First-principles data

* amorphous Ta2O5 with 4.7 OH per nm², reaction O-H* + RuCp2 → O-Ru(C5H5)* + CpH (RuCp2 = bis(cyclopentadienyl)ruthenium), 1.27 nm² cell: r2SCAN+rVV10 (remark: one patch of a glass that a learned potential made; the slab has a lower form) length of the new Ru-O bond in the product 2.06 Å
* wurtzite CoO(0001) with 5.7 bridging OH per nm² (a model of native cobalt oxide), reaction Ru(dmbd)(CO)3 → Ru(dmbd)(CO)2* + CO (Ru(dmbd)(CO)3 = tricarbonyl(2,3-dimethylbutadiene)ruthenium), 1.40 nm² surface unit cell: r2SCAN+rVV10 length of the new Ru-O bond in the product 2.20 Å
* hydroxylated m-ZrO2(-111) with 4.5 bridging OH/nm², reaction O-H* + RuCpEt(CO)2 → O-RuEt(CO)2* + CpH (RuCpEt(CO)2 = dicarbonyl(cyclopentadienyl)(ethyl)ruthenium), 1.33 nm² surface unit cell: r2SCAN+rVV10 length of the new Ru-O bond in the product 1.88 Å
* native copper oxide modeled as Cu2O(100) with 5.6 bridging OH nm⁻², reaction Ru(chd)(CO)3 → Ru(chd)(CO)2* + CO (Ru(chd)(CO)3 = tricarbonyl(1,3-cyclohexadiene)ruthenium), 1.43 nm² surface unit cell: r2SCAN+rVV10 length of the new Ru-O bond in the product 2.29 Å